Calculated properties

At the r2SCAN+rVV10 level, acetone adsorbed on bare Rh(111) (coverage 1.01 × 10¹⁴ cm⁻², molecular state) shows a shortest O_ads–Rh_surf bond distance of 2.14 Å, a shortest C_ads–Rh_surf bond distance of 2.09 Å, a largest change in carbon-oxygen bond length on adsorption of 0.180 Å and a largest change in carbon-hydrogen bond length on adsorption of 0.013 Å.